ordered Rb0.5K0.5Si3As3 (Cm, No. 8)
functional: r2SCAN+rVV10
bulk modulus B0: 30 GPa

Mg15Ti2O14NF4 (Pm, No. 6)
functional: DFT (r2SCAN)
bulk modulus B0: 136 GPa

NbMoO4 (Pbcn, No. 60)
functional: r2SCAN+U
bulk modulus B0: 227 GPa

Sc2Ti2O7 (Cm, No. 8)
functional: DFT (r2SCAN)
bulk modulus B0: 165 GPa